DFT results

MnSi2 [I4/mmm, no. 139]
functional: GGA-PBEsol
K0: 199 GPa

Al2Te3 [Cmc21, no. 36]
functional: HSE
volume: 32.8 A^3/atom